Simulation summary

1. actinium antimonide (Ac4Sb3) in I-43d, (110) surface: r2SCAN specific surface energy 0.77 J/m²
2. titanium tungsten aluminum carbide (Ti2W4Al2C5) in P-6m2: r2SCAN V/N 11.8 Å3/atom
3. thorium tin fluoride (ThSnF6) in P21: r2SCAN+rVV10 formation energy -3.70 eV atom⁻¹
4. CsLa2H2S2 in P-3m1, (01-15) surface: r2SCAN electron work function 2.22 eV